With r2SCAN meta-GGA, we obtain for Cu3Sr2O2Se2 (space group I4/mmm, #139) an elastic constant (C11) of 165 GPa, an elastic constant (C12) of 64.1 GPa, an elastic constant (C13) of 44.4 GPa, an elastic constant (C33) of 96.3 GPa, an elastic constant (C44) of 36.8 GPa and an elastic constant (C66) of 52.3 GPa.
With r2SCAN meta-GGA, we obtain for Sr2MgCu3Sb4 (space group P-4m2) a states at the Fermi level per eV per atom of its element (Sr 4d) of 0.040, a states at the Fermi level per eV per atom of its element (Cu 3d) of 0.039, a states at the Fermi level per eV per atom of its element (Sb 5s) of 0.021 and a states at the Fermi level per eV per atom of its element (Sb 5p) of 0.14.
Calculations on C4H6N11NaO2 (space group C2/c, #15) with r²SCAN+rVV10 yield a formation energy of -0.16 eV per atom.
With r2SCAN meta-GGA, we obtain for Pd5MgSb (space group P4/mmm, #123) a unscreened plasma energy of free electrons of 4.81 eV, a least unscreened plasma energy over polarisations of 4.47 eV, a plasmonic quality −ε1/ε2 at 633 nm of 0.38, a sunlight absorbed by an opaque piece of 37 %, a daylight through a 10 nm film of 22 % and a width of hyperbolic range of 0.00 eV.
With r²SCAN+rVV10, we obtain for BiGaLa2 (space group Cmcm, #63) a band centre from the Fermi level (filled shells, Ga 4p) of -1.23 eV, an electrons per atom (filled shells, Bi 6s) of 1.6, a band centre from the Fermi level (filled shells, Bi 6s) of -10.55 eV, an electrons per atom (filled shells, Bi 6p) of 3.7 and a band centre from the Fermi level (filled shells, Bi 6p) of -2.06 eV.
With r2SCAN meta-GGA, we obtain for CoZr10Sb5 (space group I422, #97) a states at the Fermi level of 0.51 per eV per atom.
Calculations on B20 nickel monosilicide with r2SCAN meta-GGA yield an elastic constant (C11) of 235 GPa, an elastic constant (C12) of 187 GPa and an elastic constant (C44) of 70.4 GPa.
Calculations on C9H11MnN9O2 (space group C2/c) with HSE06 hybrid DFT yield a computed band gap of 2.84 eV.
Calculations on Cs2SO4 (space group Pnma) with r2SCAN meta-GGA yield a computed band gap of 6.04 eV.
Calculations on RhCu6F12 (space group R-3, #148) with r2SCAN meta-GGA yield a computed band gap of 0.00 eV.
With r2SCAN meta-GGA, we obtain for YCaSi3 (space group Cmcm, #63) a nearest neighbours (Si–Si) of 2.29 Å, a nearest neighbours (Ca–Si) of 2.99 Å and a nearest neighbours (Y–Si) of 3.09 Å.
Calculations on CmAsO3 (space group P21/m, #11) with r2SCAN meta-GGA yield an electrons per atom (filled shells, Cm 6d) of 1.2, a band centre from the valence band top (filled shells, Cm 6d) of -3.62 eV, an electrons per atom (filled shells, Cm 5f) of 7.1, a band centre from the valence band top (filled shells, Cm 5f) of -1.60 eV, an electrons per atom (filled shells, As 4s) of 1.1 and a band centre from the valence band top (filled shells, As 4s) of -7.45 eV.